| Compound | Case | Theory | Remark | Cl 2p3/2 core-level binding energy (CLBE, from the surface's pre-adsorption vacuum level, aligned to one measured peak) [eV] |
|---|---|---|---|---|
| surface-hydroxylated m-HfO2(001) (7.6 OH_br/nm²) | Cl atom (in ClHf; bonded to Hf) of the adsorbed product of the step O-H* + (O)2HfCl2* → (O)3HfCl* + HCl (earlier: HfCl4 binds at O-H and loses Cl as HCl, then the grafted group loses Cl as HCl to another O-H), at a coverage of 0.95/nm² | HSE06 ΔSCF on r2SCAN+rVV10 geometries | its lab check passed, but had no case like this; the product may have lower forms | 203.62 |